Crystal  Space group  Theory  Remark  Result  observed
BaSrTi2O6(100) [perovskite (110)] on top of SrTiO3(110), lattice match 2  -  r2SCAN+rVV10  -  ideal work of separation 2.96 J/m²; minimum interfacial distance 1.99 angstrom; potential step due to the interface dipole -0.157 eV  -
tetragonal Fe4PrB4  P4_2/n, no. 86  r²SCAN  -  misfit strain for the best symmetry-preserving match to MgO(001) 16.8 %; MCIA on MgO(001) (mismatch ≤ 2%) 230 Å²; misfit strain ε on the MgO(001) substrate (optimal simple match with symmetry preserved) 16.8 %; epitaxial strain on MgO(001) (best simple match) 16.8 %  -
Au2O3(100)/Zn2SnO4(001) [spinel (100)] junction  -  r2SCAN+rVV10 with HSE06 band edges  -  ΔE_v (Au2O3 relative to Zn2SnO4) -0.401 eV; ΔE_c (Au2O3 relative to Zn2SnO4) -0.716 eV  -
P4/nmm SnO(001) on I-42d ZnGeP2(100)  -  r2SCAN+rVV10 with HSE06 band edges  -  ΔE_v (SnO relative to ZnGeP2) 0.109 eV; ΔE_c (SnO relative to ZnGeP2) -1.52 eV  -
baddeleyite-type ZrO2(111)–RuAl(110) interface  -  r2SCAN+rVV10 with HSE06 band edges  -  n-type Schottky barrier 1.66 eV  -
HfS2(0001) on top of SiSe2(010)  -  r2SCAN+rVV10  -  ideal work of separation 0.201 J/m²; minimum interfacial distance 3.56 angstrom; potential step due to the interface dipole 0.187 eV  -
TiSi on AlGaAs2(001)  -  r²SCAN  -  interfacial energy 0.811 J/m²  -
Pm-3m TiIr3(110) on P-43m Cu3NbSe4(110), fit 2  -  r2SCAN+rVV10  this method failed a lab check: work of separation  ideal work of separation 2.94 J/m²  -
YSi on top of AlP(110)  -  r²SCAN  -  interfacial energy -0.340 J/m²  -
Au(111)/tetragonal HfO2(001) interface  -  r2SCAN+rVV10 with HSE06 band edges  this method failed a lab check: a barrier's change between two metals on one substrate  n-type Schottky barrier 2.24 eV; p-type Schottky barrier 4.06 eV  Au on HfO2: Schottky barrier for electrons 3.7 eV (film, internal photoemission)
BaF2(110) on top of ScAlN2(110) [wurtzite (10-10)]  -  r2SCAN+rVV10  -  ideal work of separation 1.15 J/m²; minimum interfacial distance 1.80 angstrom; potential step due to the interface dipole -1.18 eV  -
Fm-3m Al(110) on R-3m BaNiF6(11-20)  -  r2SCAN+rVV10 with HSE06 band edges  this method failed a lab check: a barrier's change between two metals on one substrate  n-type Schottky barrier 0.517 eV; p-type Schottky barrier 3.46 eV  -
Pt2Ge(10-10) on top of cubic ZrO2(110)  -  r2SCAN+rVV10  this method failed a lab check: work of separation  ideal work of separation 1.14 J/m²  -
TaO2.14N0.24 on top of GaN  -  r2SCAN with hybrid band edges  a learned potential made the glass; this method failed a lab check: barrier for electrons  conduction band offset (TaO2.14N0.24 relative to GaN) 1.09 eV  -
GaGeTe on SnS2  -  r2SCAN+rVV10 with HSE06 band edges  unreliable, as it has next to no gap; this method failed a lab check: barrier for holes  ΔE_v (SnS2 relative to GaGeTe) -2.04 eV  -
amorphous SiO2/HfO2 with an oxide layer of 50% Ga and 50% P  -  r²SCAN  a learned potential made the glass  V_th shift -0.228 V; added thickness 3.00 angstrom; E_form per cation w.r.t. crystalline oxide -0.335 eV  -